Calculated properties

At the transition-state theory on optB88-vdW//r2SCAN+rVV10 level, the reaction HfCp(NMe2)3 → C11H22HfN3* + H* (by C-H scission; HfCp(NMe2)3 = (cyclopentadienyl)tris(dimethylamido)hafnium) at a full inhibitor layer of pyridine (bound by pyridine → pyridine*; 2.5 per nm²) on clean Ru(0001) (1.57 nm² cell, gas at 10 Pa) (remark: not checked against measurements; a product has no bond to the surface, and might desorb; an unconfirmed saddle; with estimated vibrations) shows a log10(k_−1/s⁻¹) for the reverse step at 250 °C of 11.7.
At the transition-state theory on ωB97M-V//r2SCAN+rVV10 level, the reaction N-H* + Mo(NtBu)2(NMe2)2 → N-Mo(NtBu)2(NMe2)* + HNMe2 (Mo(NtBu)2(NMe2)2 = bis(tert-butylimido)bis(dimethylamido)molybdenum) at a full inhibitor layer of acetylacetone (enol) (bound by Hacac + NH2* → C5H7O2* + NH3; 3.4 per nm²), less one molecule per cell, on a-Si₃N₄ with an areal density of 4.3 per nm² for NH₂ and 4.3 per nm² for NH (1.16 nm² cell, gas at 10 Pa) (remark: not checked against measurements; from a constrained structure, not a true saddle; its edge-sharing tetrahedra may be unusually reactive; one patch of a glass that a learned potential made; the slab has a lower form; with estimated vibrations) shows a log10(k_−1/s⁻¹) for the reverse step at 250 °C of 7.6 and a decadic logarithm of the reaction probability per incident molecule at 250 °C of -31.5.